compound & space group & system & functional & remark & result \\
\hline
monoclinic CuGe2Mn2 & #13 & - & BEEF-vdW & - & mean density of states in a window of roughly ±0.4 eV centred on E_F 0.567 states/eV per atom; DOS spin polarization near E_F -8.94 %; max. atomic spin moment m_s 1.941 μ_B \\
hexagonal CsLa2O4Rb & #187 & (11-20) surface plane, 5.6 Å slab & r²SCAN+D4 & - & VBM depth below vacuum 2.6 eV \\
orthorhombic Co4Ir2Ta3V & #38 & - & DFT-PBEsol & - & mean density of states in a window of roughly ±0.4 eV centred on E_F 0.881 states/eV per atom; ΔE_mix vs. P4/mbm Ta2IrCo2 and P4/mbm V2IrCo2 15.33 meV per atom \\
monoclinic Co8NiPtRh & #8 & - & DFT-PBEsol & - & mean density of states in a window of roughly ±0.4 eV centred on E_F 1.189 states/eV per atom; DOS spin polarization near E_F -48.41 %; max. atomic spin moment m_s 1.769 μ_B; ΔE_mix vs. C2/m Rh2Co8Pt and C2/m Ni2Co8Pt -1.374 meV per atom \\
TiIrZnGa & F-43m & - & DFT (r2SCAN) & - & CBM effective mass 1.62 m0 \\
B2S2O9 & C2 & sheet, 3 layers & HSE06+D3 & - & mean nearest-neighbour distance 1.434 Å \\
trigonal Al8MoNiTaTi & #156 & - & PET-OMat-S (machine-learned potential) & - & elastic tensor component C44 59.85 GPa; maximum zone-centre phonon frequency ω_max of the modelled cell 546.5 cm-1; ΔE_mix vs. P3m1 Ta2MoAl8Ni and P3m1 Ti2MoAl8Ni -5.698 meV per atom; polycrystalline Poisson's ratio ν (Hill average) 0.259; polycrystalline longitudinal elastic wave velocity v_l 6.435 km/s; transverse sound velocity v_t of the polycrystalline aggregate 3.669 km/s \\
rhombohedral Fe3Hf2Mo & #166 & - & PBEsol+DMFT & not the ground state & maximum long-time d-shell magnetic moment in the paramagnetic phase 0.792 μ_B; max. instantaneous d moment 1.984 μ_B \\
Ba2Ag4Ga3Al & C222 & Cd substituting for Ag (site 1 of 3), 1 in 12 & DFT (r2SCAN) & doubtful: it includes the strain energy of another functional's geometry & substitutional energy -0.2 eV \\
orthorhombic La3Ru & #62 & point defect Zr(La) (site 1 of 2), x_Zr = 8.33% & AM05 & - & mean density of states in a window of roughly ±0.4 eV centred on E_F 1.172 states/eV per atom \\
monoclinic Ca2In3Pt2Sn & #8 & point defect Na(Ca) (next to 8 In, 3 Pt and 2 Sn), site fraction 1/8 & DFT-PBEsol & - & substitutional energy 1.3 eV \\
monoclinic O10Ti3Zn2Zr & #8 & - & hybrid DFT (HSE06) & - & avg. distance from Ti to its 6 NNs 1.975 Å \\